stibnite (Sb₂S₃) / PBE+D3 (remark: the highest polar mode's) / TO phonon wavenumber at the Brillouin zone centre 325 cm^-1
rock-salt BaSe / PBE0 / TO phonon wavenumber at the Brillouin zone centre 105 cm^-1 [experiment: zone-centre TO phonon = 100 cm⁻¹]
B1 RbI / MS2 / TO phonon wavenumber at the Brillouin zone centre 72.1 cm^-1 [experiment: zone-centre TO phonon = 75.9 cm⁻¹ (NaCl structure, hyper-Raman)]
wurtzite ZnO (P63mc) / r²SCAN0 (remark: the highest polar mode's) / TO phonon wavenumber at the Brillouin zone centre 418 cm^-1 [experiment: zone-centre TO phonon = 407 cm⁻¹ (wurtzite, Raman scattering)]
K4Nb6O17 (Pna21) / r²SCAN+rVV10 (remark: the highest polar mode's) / TO phonon wavenumber at the Brillouin zone centre 924 cm^-1
monoclinic CuO / r²SCAN+D3 (remark: the highest polar mode's) / TO phonon wavenumber at the Brillouin zone centre 544 cm^-1
tetragonal MgF₂ / r²SCAN0 (remark: the highest polar mode's) / TO phonon wavenumber at the Brillouin zone centre 471 cm^-1
beta-PbF₂ / revPBE / TO phonon wavenumber at the Brillouin zone centre 74.9 cm^-1 [experiment: zone-centre TO phonon = 102 cm⁻¹ (fluorite, infrared-active F1u mode)]
CuCrO2 (R-3m) / r²SCAN+D3 (remark: the highest polar mode's) / TO phonon wavenumber at the Brillouin zone centre 699 cm^-1
Mg₂Si (Fm3̄m, no. 225) / optB86b-vdW / TO phonon wavenumber at the Brillouin zone centre 277 cm^-1 [experiment: zone-centre TO phonon = 267 cm⁻¹ (fluorite, infrared-active F1u mode)]
zincochromite (ZnCr₂O₄) / PBEsol (remark: the highest polar mode's) / TO phonon wavenumber at the Brillouin zone centre 603 cm^-1
rock-salt AgBr (Fm-3m) / LDA / TO phonon wavenumber at the Brillouin zone centre 96.4 cm^-1 [experiment: zone-centre TO phonon = 79.5 cm⁻¹ (290 K)]
2H-SnS2 (P-3m1) / PBEsol (remark: the highest polar mode's) / TO phonon wavenumber at the Brillouin zone centre 339 cm^-1
cubic ZrO2 (Fm-3m) / revTPSS / TO phonon wavenumber at the Brillouin zone centre 252 cm^-1 [experiment: zone-centre TO phonon = 354 cm⁻¹ (fluorite)]
α-Sn / optB88-vdW / TO phonon wavenumber at the Brillouin zone centre 173 cm^-1 / ν_LO(Γ) 173 cm^-1 [experiment: zone-centre TO phonon = 196.7 cm⁻¹ (α, bulk sample, Raman), zone-centre LO phonon = 6 THz, or 200 cm⁻¹ (α, 90 K, inelastic neutron scattering)]
BN (F-43m) / PET-OMat, harmonic, on a structure that the potential relaxed and DFT didn't / TO phonon wavenumber at the Brillouin zone centre 1010 cm^-1 [experiment: zone-centre TO phonon = 1065 cm⁻¹ (zincblende, polycrystal, polished compact, damped oscillator fit, infrared reflectivity)]
NiO (Fm3̄m, no. 225) / B3LYP / TO phonon wavenumber at the Brillouin zone centre 348 cm^-1 [experiment: zone-centre TO phonon = 400 cm⁻¹ (298 K, green NiO, infrared)]
cubic SrCl₂ / r²SCAN+D3 / TO phonon wavenumber at the Brillouin zone centre 146 cm^-1 [experiment: zone-centre TO phonon = 148 cm⁻¹ (fluorite, 298 K)]
SrFe₂As₂ (I4/mmm, no. 139) / PBE+U (remark: the highest polar mode's) / TO phonon wavenumber at the Brillouin zone centre 242 cm^-1
CuFeS₂ (I4̄2d, no. 122) / r²SCAN+D4 (remark: the highest polar mode's) / TO phonon wavenumber at the Brillouin zone centre 368 cm^-1
cubic BaF2 (Fm-3m) / optB88-vdW / TO phonon wavenumber at the Brillouin zone centre 185 cm^-1 [experiment: zone-centre TO phonon = 184 cm⁻¹ (infrared absorption)]
zircon-type TmPO₄ / r²SCAN+rVV10 (remark: the highest polar mode's) / TO phonon wavenumber at the Brillouin zone centre 1072 cm^-1
wolframite-type MgWO4 (P2/c) / revPBE (remark: the highest polar mode's) / TO phonon wavenumber at the Brillouin zone centre 828 cm^-1
rock-salt CaO (Fm-3m) / optB88-vdW / TO phonon wavenumber at the Brillouin zone centre 279 cm^-1 [experiment: zone-centre TO phonon = 295 cm⁻¹]
rock-salt YbS / PBE+D3 / TO phonon wavenumber at the Brillouin zone centre 239 cm^-1 [experiment: zone-centre TO phonon = 203 cm⁻¹ (77 K, IR)]
rock-salt EuTe / revPBE+D3 / TO phonon wavenumber at the Brillouin zone centre 125 cm^-1 [experiment: zone-centre TO phonon = 102.3 cm⁻¹ (IR measurements)]
rhombohedral CrBr₃ / r²SCAN+D3 (remark: D3 may have made this false; the highest polar mode's) / TO phonon wavenumber at the Brillouin zone centre 305 cm^-1
3R-CuInO₂ / r²SCANh (remark: the highest polar mode's) / TO phonon wavenumber at the Brillouin zone centre 624 cm^-1
α-MoO₃ (Pnma, no. 62) / PBE+D3 (remark: D3 may have made this false; the highest polar mode's) / TO phonon wavenumber at the Brillouin zone centre 1025 cm^-1
AlSb (F-43m) / HSE06 / TO phonon wavenumber at the Brillouin zone centre 319 cm^-1 [experiment: zone-centre TO phonon = 319 cm⁻¹ (zincblende)]
scheelite LiYF₄ / r2SCAN (remark: the highest polar mode's) / TO phonon wavenumber at the Brillouin zone centre 450 cm^-1
TlCl (Pm3̄m, no. 221) / r²SCAN0 / TO phonon wavenumber at the Brillouin zone centre 43.2 cm^-1 [experiment: zone-centre TO phonon = 63 cm⁻¹ (infrared reflectivity oscillator fit)]